According to r2SCAN+rVV10, AlAsIn2Se3 in Cm has a volume of 27.9 Å³/atom.
According to the RPA on formation and cohesion (on r2SCAN's orbitals), La2O5Sr2 in Cmce has a formation energy by the RPA of -3.28 eV per atom.
At the r²SCAN level, Al7Hf6 in R-3m shows a volume of 18.1 Å³/atom.
According to r²SCAN, Ag8Ir in I4/mmm has a volume of 16.8 Å³/atom.